Re_Hf in a-Hf₄₁Si₁₁N₄₈, average over sites by RPBE on r2SCAN geometries (remark: not checked against measurements; a learned potential made the glass; the electronic state varies in some hops; some hops don't start from their lowest state; some hops end in hardly any well; sites were chosen for an easy hop of the host's atom) → hopping barrier to a neighbouring vacant Hf site 1.49 eV, ΔQ relative to Hf self-diffusion (ΔEm − Eb, vacancy mechanism, Eb > 0 for attraction) 0.26 eV